DFT results

[HSE06] Al8PdPt3 (#221) (remark: doubtful: it includes the strain energy of another functional's geometry): formation enthalpy = -0.94 eV per atom
[WC] CaBiO3 (R3): calculated direct gap Eg,dir = 2.049 eV
[GGA-PBEsol] F6MnPb (#148): volume = 15.3 Å³ per atom
[SOGGA] L12 Ni3Co (Pm-3m), +2.4% biaxial strain in the (001) plane: volume = 10.5 Å³ per atom
[r²SCAN+rVV10] Ge2Nb2TaZr (#99): volume = 17.7 Å³ per atom
[PET-OMat-S (machine-learned potential)] AlBaCu2 (#194): polycrystalline shear modulus in the Voigt-Reuss-Hill approximation = 19.64 GPa, VRH Young's modulus = 51.62 GPa, single-crystal elastic constant C11 = 103.1 GPa, single-crystal elastic constant C12 = 37.95 GPa, single-crystal elastic constant C13 = 17.83 GPa, single-crystal elastic constant C33 = 74.41 GPa
[PET-OMat-S (machine-learned potential)] ClPSr2 (#166): formation enthalpy = -1.75 eV per atom
[SevenNet-0 (machine-learned potential)] scheelite-type GdO4V: lowest q = 0 optical phonon frequency ν_opt (minus sign if imaginary) = 101.0 cm-1
[LDA (VWN)] La5PdSn2 (#139): D(E) averaged from about 0.4 eV below to about 0.4 eV above EF = 1.084 states/eV per atom
[HSE06] ordered MgSe0.6Te0.4 (#44) (remark: without LO-TO splitting): ω_max(Γ) = 303 cm-1
[DD-PBE0] PbSSe3Zn3 (#25): calculated band gap Eg = 1.45 eV
[r²SCAN] O3TiV (#161) (remark: not the ground state): highest Gamma-point phonon wavenumber of the calculated cell = 605.3 cm-1, largest local spin magnetic moment μ_spin = 2.039 μB, mixing energy relative to V2O3 and Ti2O3 in the R-3c structure = -57.43 meV/atom
[SCAN] ordered Ga0.5Al0.5BSb2 (#25), +1% biaxial strain in the (001) plane (remark: doubtful: the gap is so narrow that the bands may be crossed or inverted): calculated band gap Eg = 0.04 eV
[HISS] YNbO4 (P2/c): lowest q = 0 optical phonon frequency ν_opt (minus sign if imaginary) = 143.8 cm-1
[RS-DDH] LaNbO6SrZn (#1): calculated direct gap Eg,dir = 5.398 eV
[r²SCAN] Al4PSb3 (P3m1) (remark: without LO-TO splitting): ω_max(Γ) = 419 cm-1
[GGA-PBEsol] Ga3NiSr (#107): ρ(300 K) = 18.5 micro-ohm cm
[SevenNet-0 (machine-learned potential)] LaOTiY2 (#123): volume = 24.6 Å³ per atom
[r²SCAN] Ga2MgSe2Te2 (#1): effective mass of electrons = 0.21 m_e
[GGA-PBEsol] AgAuCuTaTe4 (#16): lowest q = 0 optical phonon frequency ν_opt (minus sign if imaginary) = 39.84 cm-1
[HSE03] Sc2Se (#129): D(E) averaged from about 0.2 eV below to about 0.2 eV above EF = 0.583 states/eV per atom
[SCAN+rVV10] CTaTi (#8): D(E) averaged from about 0.2 eV below to about 0.2 eV above EF = 0.693 states/eV per atom
[PET-OMat-S (machine-learned potential)] ordered MgSe0.5Te0.5 (#122): orientation-averaged phonon thermal conductivity at room temperature = 8.847 W/m-K, phonon thermal conductivity perpendicular to the c-axis at room temperature = 9.005 W/m-K, phonon thermal conductivity along the c-axis at room temperature = 8.532 W/m-K, average κL at room temperature (isotopically pure) = 9.159 W/m-K
[r²SCAN] In3GaN2As2 (Cm), +0.5% biaxial strain in the (010) plane: lowest q = 0 optical phonon frequency ν_opt (minus sign if imaginary) = 49.51 cm-1
[HSE06] cubic BaO3Zr (#221): highest Gamma-point phonon wavenumber of the calculated cell = 811.8 cm-1
[LDA] Rb2CuAuC4 (Pmmm), at 1 GPa (remark: doubtful: it relaxed to a cell whose proportions differ from the given one's by over 8%): volume = 22.1 Å³ per atom
[GGA-PBEsol] AsCHf2 (#194): ρ(300 K) = 40.3 micro-ohm cm
[SevenNet-l3i5 (machine-learned potential)] AlBPSb (#156): lowest q = 0 optical phonon frequency ν_opt (minus sign if imaginary) = 108.0 cm-1
[PET-OMAD-S (machine-learned potential)] Ge2La2ScZr (#71), at 8 GPa: lowest q = 0 optical phonon frequency ν_opt (minus sign if imaginary) = 79.04 cm-1
[r²SCAN] alpha-Ta, +2.4% uniaxial strain along [111], other dimensions held: basal-plane ρλ = 4.479 10⁻¹⁶ Ω m², ρλ along the c-axis = 4.409 10⁻¹⁶ Ω m², energy difference ΔE with respect to the unstrained lattice = 8.736 meV/atom, uniaxial stress (+ tensile, − compressive) = 6.792 GPa
[GGA-PBEsol] AlBa2Zn (#160): D(E) averaged from about 0.2 eV below to about 0.2 eV above EF = 1.161 states/eV per atom, average vF = 2.331 10⁵ m/s, polycrystalline shear modulus in the Voigt-Reuss-Hill approximation = 5.74 GPa, VRH Young's modulus = 15.18 GPa, single-crystal elastic constant C11 = 31.23 GPa, single-crystal elastic constant C12 = 9.68 GPa
[rVV10] Mo2PtS6 (#12): mass density = 5.596 g/cm3, avg. NN distance rNN = 2.410 angstrom, unit-cell parameter a = 13.08 angstrom, unit cell dimension b = 3.388 angstrom, cell length c = 8.038 angstrom, β angle of the conventional unit cell = 105.1 degrees